Computed values

1. Pb2Al2O5 [No. 71]: mTASK computed band gap 4.24 eV
2. ordered Cd0.2Zn0.8S0.4Se0.6 [No. 44], -3% (100) biaxial strain: DD-RSH-CAM computed band gap 2.99 eV
3. RuI3 [No. 148]: HSE06 computed band gap 0.00 eV
4. CaMnTeSO8 [P3m1], on the lattice of CaMgTeSO8: DD-r2SCANH computed band gap 4.51 eV